DFT results

Within r2SCAN+D3(BJ)-ATM, OPdS2Sr (space group Cmcm) is found to have a ΔEf of -1.20 eV per atom.

Within r2SCAN+rVV10, MoSnSe4 (space group Imm2) is found to have a total magnetic moment per atom of 0.25 μB/atom.

Within PET-OMat-S (machine-learned potential), Mg3N3P (space group P6_3/mmc) is found to have a bulk modulus of 89 GPa.

B2Al4P3Sb3 (space group P-4m2) was studied in PET-MAD-S 1.6+D3(BJ) (machine-learned potential), where its ΔEf equals -0.07 eV per atom.